First-principles data

| crystal | symmetry | case | functional | remark | result |
|---|---|---|---|---|---|
| 4H-SiC, doped with 10^18.7 cm⁻³ Al, grown at 1500 °C with anion share 0.8 | - | - | r2SCAN | an upper limit | log10(compensating charge concentration [cm^-3]) 12 |
| orthorhombic CaHfO3 | Pnma | - | r²SCAN | - | total magnetic moment per atom 0.00 Bohr magnetons per atom |
| BaY4Ga5 | Cmcm | (010) surface | PBE | - | surface energy γ 0.17 J m-2 |
| NaAs4O6I | P6/mmm, no. 191 | - | DD-RSH-CAM | - | calculated band gap energy Eg from DD-RSH-CAM 4.52 eV |